[PBEsol] Ba₃LaO₉Ta₂ [No. 164]: density of states within about 0.4 eV of the Fermi level = 0.210 states/eV per atom
[HLE17] Co₃V [No. 221]: density of states within about 0.4 eV of the Fermi level = 1.022 states/eV per atom
[SCAN] purple plague (AuAl2) [Fm-3m], Pt substituting for Al, 1 in 16: density of states within about 0.4 eV of the Fermi level = 0.334 states/eV per atom
[HSE06] Sc4VRu5 [P4/mmm], neutral Ru-on-V antisite, 40-atom cell: density of states within about 0.4 eV of the Fermi level = 0.441 states/eV per atom
[r²SCAN] Mn4ZnN3 [P63/mmc], Cd substituting for Zn, 16.7% Cd: density of states within about 0.4 eV of the Fermi level = 0.471 states/eV per atom, spin polarisation near the Fermi level = 14.28 %, net spin moment of the cell = 86.94 μB, largest spin moment on one atom = 3.562 μB
[LDA] GaPd₂SrZn [No. 119], neutral Ga self-interstitial (Gaᵢ), supercell of 25 atoms: density of states within about 0.4 eV of the Fermi level = 0.439 states/eV per atom
[PBEsol] CoMoO₆Sr₂ [No. 87], substitutional Na on the Sr site (Na_Sr), sublattice concentration 1/6 (remark: not the ground state; doubtful: two programs disagree under PBEsol): density of states within about 0.4 eV of the Fermi level = 0.372 states/eV per atom, spin polarisation near the Fermi level = -60.09 %, net spin moment of the cell = 9.933 μB
[vdW-DF3-opt1] GePt₂ [No. 157], substitutional Cu on the Ge site (Cu_Ge) (site 1 of 2), sublattice concentration 1/9: density of states within about 0.4 eV of the Fermi level = 0.424 states/eV per atom
[r²SCAN] Pd₈Pt₄Ti₃Zr [No. 139] (remark: doubtful: the average over energy may be far from the value at the Fermi level itself, and can even change the other way): density of states within about 0.4 eV of the Fermi level = 0.568 states/eV per atom
[r²SCAN] IrNb₄Pd₃Si₄ [No. 6], neutral C interstitial (Cᵢ), supercell of 24 atoms: density of states within about 0.4 eV of the Fermi level = 0.489 states/eV per atom
[rMGGAC] W3Mo2Si10 [I4/mmm], As substituting for Si (site 3 of 5), 10% As: density of states within about 0.4 eV of the Fermi level = 0.160 states/eV per atom
[PBEsol] perovskite strontium ferrate(IV), substitutional Zr on the Sr site (Zr_Sr), Zr doping level: 12.5%: density of states within about 0.4 eV of the Fermi level = 0.321 states/eV per atom, net spin moment of the cell = 26.29 μB, largest spin moment on one atom = 2.665 μB
[HSE06] In₃Pt₂ [No. 164], substitutional Fe on the In site (Fe_In) (6-fold site), Fe doping level: 16.7%: density of states within about 0.4 eV of the Fermi level = 0.254 states/eV per atom, spin polarisation near the Fermi level = -5.30 %, net spin moment of the cell = 3.494 μB, largest spin moment on one atom = 3.532 μB
[r²SCAN] theta-Al₂Cu [No. 140], substitutional Ir on the Cu site (Ir_Cu), Ir doping level: 25%: density of states within about 0.4 eV of the Fermi level = 0.353 states/eV per atom
[HSE06] Au₆MgZn₅ [No. 12]: density of states within about 0.4 eV of the Fermi level = 0.206 states/eV per atom
[PBEsol] Ta4NbMo3 [Pmmm]: density of states within about 0.4 eV of the Fermi level = 0.918 states/eV per atom
[HISS] C₆Cr₂₃ [No. 225], substitutional Al on the Cr site (Al_Cr) (4-fold site), sublattice concentration 1/23: density of states within about 0.4 eV of the Fermi level = 0.532 states/eV per atom
[r2SCAN+SOC] AlCa₂Ga₄Zn₃ [No. 115] (remark: doubtful): density of states within about 0.4 eV of the Fermi level = 0.265 states/eV per atom
[PBEsol] Ir₂Si₂Y [No. 67], substitutional Zr on the Y site (Zr_Y), sublattice concentration 1/6: density of states within about 0.4 eV of the Fermi level = 0.455 states/eV per atom
[HSE06] CSi₇Sn₂ [No. 160], substitutional B on the C site (B_C), sublattice concentration 1/4: density of states within about 0.4 eV of the Fermi level = 0.061 states/eV per atom
[r²SCAN] BaNi₃Zn₂ [No. 191], substitutional Ga on the Zn site (Ga_Zn), Ga doping level: 25%: density of states within about 0.4 eV of the Fermi level = 0.484 states/eV per atom
[rev-vdW-DF2] alpha-tantalum hemicarbide, substitutional S on the C site (S_C), sublattice concentration 1/9: density of states within about 0.4 eV of the Fermi level = 0.341 states/eV per atom
[r²SCAN] La2AuCu4Sn3 [C222], Cd substituting for Cu (site 1 of 3), 1 in 12: density of states within about 0.4 eV of the Fermi level = 0.410 states/eV per atom
[HSE12] Al₂LaY [No. 225]: density of states within about 0.4 eV of the Fermi level = 0.270 states/eV per atom